Simulation summary

At the r2SCAN+rVV10 level, a short-circuited RhAl/PbTiO3/RhAl (001) heterostructure with Rh-terminated RhAl and with PbTiO3 in the tetragonal P4mm phase (abrupt interfaces, CsCl-type RhAl strained to match a single-domain, TiO2-terminated film of 17 cation planes, numbered from the film face carrying negative bound charge) (remark: not checked against measurements; the electrode is strained by up to 7.8%) shows an average cation Bader charge in cation layer 7 of 2.30 e, an average cation Bader charge in cation layer 8 of 1.43 e, an average cation Bader charge in cation layer 9 of 2.30 e, an average cation Bader charge in cation layer 10 of 1.43 e, an average cation Bader charge in cation layer 11 of 2.30 e and an average cation Bader charge in cation layer 12 of 1.43 e.

At the r2SCAN+rVV10 level, a shorted capacitor of tetragonal (P4mm) BaTiO3 (001) between RuO2-ended SrRuO3(001) electrodes (25 cation planes thick, ending in BaO, cubic perovskite SrRuO3 strained to fit the film, abrupt single-domain model, planes counted from the interface that the polarization points away from) (remark: not checked against measurements) shows an average cation Bader charge in cation layer 7 of 1.56 e, an average cation Bader charge in cation layer 8 of 2.30 e, an average cation Bader charge in cation layer 9 of 1.56 e, an average cation Bader charge in cation layer 10 of 2.30 e, an average cation Bader charge in cation layer 11 of 1.56 e and an average cation Bader charge in cation layer 12 of 2.30 e.

According to r2SCAN+rVV10, a shorted capacitor of wurtzite GaN (0001) between C-ended TiC(111) electrodes (8 cation planes thick, rock-salt TiC strained to fit the film, single domain, planes counted from the interface that the polarization points away from) (remark: not checked against measurements; an interface reacted) has an average cation Bader charge in cation layer 7 of 1.26 e and an average cation Bader charge in cation layer 8 of 0.58 e.

At the r2SCAN+rVV10 level, a wurtzite-phase ZnO (0001) layer between two grounded N-terminated NbN (111) contacts (tFE = 8 cation layers, B1-NbN strained to the FE lattice, abrupt monodomain model, layer 1 at the interface P points away from) (remark: not checked against measurements; an electrode reconstructed) shows an average cation Bader charge in cation layer 7 of 1.27 e and an average cation Bader charge in cation layer 8 of 1.25 e.

At the r2SCAN+rVV10 level, a short-circuited Hf(0001)/wurtzite GaN(0001)/Hf(0001) capacitor (8 cation planes thick, hcp Hf strained to fit the film, single domain, planes counted from the interface that the polarization points away from) (remark: not checked against measurements; an interface reacted) shows an average cation Bader charge in cation layer 7 of 1.26 e and an average cation Bader charge in cation layer 8 of -0.62 e.

At the r2SCAN+rVV10 level, the TiC/o-Hf0.5Zr0.5O2/TiC stack in short circuit ((001)-oriented Pca2_1 film, C-terminated (111) electrodes) (8 cation planes thick, ordered alloy, rock-salt TiC strained to fit the film, single domain, polarization counted from cubic fluorite, planes counted from the interface that the polarization points away from) (remark: not checked against measurements; an electrode reconstructed; an interface reacted) shows an average cation Bader charge in cation layer 7 of 2.66 e and an average cation Bader charge in cation layer 8 of 2.50 e.

At the r2SCAN+rVV10 level, a short-circuited Rh(001)/BaTiO3(001)/Rh(001) capacitor with a tetragonal P4mm film (16 cation planes thick, ending in TiO2 below and BaO above, fcc Rh strained to fit the film, abrupt single-domain model, polarized toward the top interface, planes counted from the interface that the polarization points away from) (remark: not checked against measurements) shows an average cation Bader charge in cation layer 7 of 2.28 e, an average cation Bader charge in cation layer 8 of 1.56 e, an average cation Bader charge in cation layer 9 of 2.28 e, an average cation Bader charge in cation layer 10 of 1.56 e, an average cation Bader charge in cation layer 11 of 2.28 e and an average cation Bader charge in cation layer 12 of 1.56 e.

At the r2SCAN+rVV10 level, a short-circuited Pt(111)/wurtzite AlN(0001)/Pt(111) capacitor (16 cation layers thick, fcc Pt strained to match the film, abrupt interfaces, single domain, layers numbered along the polarization direction) (remark: not checked against measurements; an electrode reconstructed) shows an average cation Bader charge in cation layer 7 of 2.40 e, an average cation Bader charge in cation layer 8 of 2.40 e, an average cation Bader charge in cation layer 9 of 2.40 e, an average cation Bader charge in cation layer 10 of 2.40 e, an average cation Bader charge in cation layer 11 of 2.40 e and an average cation Bader charge in cation layer 12 of 2.40 e.

At the r2SCAN+rVV10 level, a short-circuited Pt(001)/KNbO3(001)/Pt(001) capacitor with a tetragonal P4mm film (17 cation planes thick, ending in KO, fcc Pt strained to fit the film, abrupt single-domain model, planes counted from the interface that the polarization points away from) (remark: not checked against measurements) shows an average cation Bader charge in cation layer 7 of 0.83 e, an average cation Bader charge in cation layer 8 of 2.86 e, an average cation Bader charge in cation layer 9 of 0.83 e, an average cation Bader charge in cation layer 10 of 2.86 e, an average cation Bader charge in cation layer 11 of 0.83 e and an average cation Bader charge in cation layer 12 of 2.86 e.

At the r2SCAN+rVV10 level, a shorted capacitor of polar (Pca21) Hf0.5Zr0.5O2 (001) between Ti-ended TiN(111) electrodes (8 cation planes thick, ordered alloy, rock-salt TiN strained to fit the film, abrupt single-domain model, polarization counted from cubic fluorite, polarized from bottom to top, with one O vacancy in the outermost layer at the top interface, one per 79 Å², neutral cell, planes counted from the interface that the polarization points away from) (remark: not checked against measurements; the film became distorted at an interface) shows an average cation Bader charge in cation layer 7 of 2.54 e and an average cation Bader charge in cation layer 8 of 1.85 e.

According to r2SCAN+rVV10, a wurtzite-phase Zn0.67Mg0.33O (0001) layer between two grounded N-terminated TiN (111) contacts (8 cation monolayers, alloy ordered with zigzag chains of the minor cation, misfit taken up by straining the rocksalt TiN, atomically abrupt interfaces, no domain walls, numbering starts at the interface with negative polarization charge) (remark: not checked against measurements; the electrode is strained by up to 6.1%; an electrode reconstructed) has an average cation Bader charge in cation layer 7 of 1.41 e and an average cation Bader charge in cation layer 8 of 1.42 e.

At the r2SCAN+rVV10 level, a short-circuited Al(110)/Hf0.5Zr0.5O2(001)/Al(110) capacitor with a polar Pca2_1 film (8-cation-layer ordered-alloy film, fcc Al coherently strained to it, single domain, atomically abrupt interfaces, cubic fluorite as the polarization reference, P pointing from layer 1 to the last layer) (remark: not checked against measurements; the electrode is strained by up to 6.9%; an electrode reconstructed) shows an average cation Bader charge in cation layer 7 of 2.66 e and an average cation Bader charge in cation layer 8 of 2.19 e.